Simulation summary

We ran scalar-relativistic LDA on a neutral Os atom interacting with a neutral Pt atom in vacuum (lowest-energy electronic solution found, head-on encounter, energy as ECM) (remark: not checked against measurements; lacks spin-orbit coupling, which matters here) and found that its classical turning point at 1 eV is 1.766 Å, its classical turning point at 3 eV is 1.716 Å, its classical turning point at 10 eV is 1.601 Å, its classical turning point at 30 eV is 1.440 Å, its classical turning point at 100 eV is 1.221 Å and its classical turning point at 300 eV is 1.004 Å.

We ran scalar-relativistic LDA on an isolated pair of neutral N and Tl atoms (lowest electronic state found, head-on collision, by centre-of-mass energy) (remark: not checked against measurements; lacks spin-orbit coupling, which matters here) and found that its classical turning point at 1 eV is 1.558 Å, its classical turning point at 3 eV is 1.477 Å, its classical turning point at 10 eV is 1.327 Å, its classical turning point at 30 eV is 1.140 Å and its classical turning point at 100 eV is 0.904 Å.

We ran scalar-relativistic ωB97M-V on a neutral Na atom interacting with a neutral Ti atom in vacuum (lowest-energy electronic solution found, head-on encounter, energy as ECM) (remark: not checked against measurements) and found that its classical turning point at 1 eV is 2.075 Å, its classical turning point at 3 eV is 1.770 Å, its classical turning point at 10 eV is 1.438 Å, its classical turning point at 30 eV is 1.169 Å, its classical turning point at 100 eV is 0.861 Å and its classical turning point at 300 eV is 0.608 Å.

We ran scalar-relativistic MP2 on a neutral Tc atom interacting with a neutral Cd atom in vacuum (lowest-energy electronic solution found, head-on encounter, energy as ECM) (remark: not checked against measurements) and found that its classical turning point at 1000 eV is 0.699 Å and its classical turning point at 3000 eV is 0.4985 Å.

When an isolated pair of neutral Ca and Cd atoms (lowest electronic state found, head-on collision, by centre-of-mass energy) is calculated with scalar-relativistic Hartree-Fock (remark: not checked against measurements), the classical turning point at 1 eV is 2.805 Å, the classical turning point at 3 eV is 2.293 Å, the classical turning point at 10 eV is 1.810 Å, the classical turning point at 30 eV is 1.438 Å, the classical turning point at 100 eV is 1.093 Å and the classical turning point at 300 eV is 0.828 Å.

When a neutral H atom interacting with a neutral Ru atom in vacuum (lowest-energy electronic solution found, head-on encounter, energy as ECM) is calculated with scalar-relativistic r²SCAN (remark: not checked against measurements), the classical turning point at 1000 eV is 0.1886 Å and the classical turning point at 3000 eV is 0.101 Å.

We ran scalar-relativistic ωB97M-V on a neutral F atom interacting with a neutral Ge atom in vacuum (lowest-energy electronic solution found, head-on encounter, energy as ECM) (remark: not checked against measurements) and found that its classical turning point at 1 eV is 1.308 Å, its classical turning point at 3 eV is 1.267 Å, its classical turning point at 10 eV is 1.171 Å, its classical turning point at 30 eV is 1.030 Å, its classical turning point at 100 eV is 0.830 Å and its classical turning point at 300 eV is 0.616 Å.

We ran scalar-relativistic CCSD(T) on a neutral Sc atom interacting with a neutral Sb atom in vacuum (lowest-energy electronic solution found, head-on encounter, energy as ECM) (remark: not checked against measurements) and found that its classical turning point at 1000 eV is 0.608 Å and its classical turning point at 3000 eV is 0.418 Å.